Computed values

With HSEsol, we obtain for a sheet of WSeS (remark: doubtful: it includes the strain energy of another functional's geometry) a mixing energy relative to isostructural WSe2 and WS2 sheets of -1.127 meV atom⁻¹. Calculations on a 2D sheet of W3Se4S2 with Stillinger-Weber (force field) (remark: doubtful: the cell and its end members may not have kept one structure) yield a mixing energy relative to isostructural WSe2 and WS2 sheets of 8.209 meV atom⁻¹. Calculations on a sheet of W3SeS5 with Stillinger-Weber (force field) (remark: doubtful: the cell and its end members may not have kept one structure) yield a mixing energy relative to isostructural WSe2 and WS2 sheets of 4.853 meV atom⁻¹.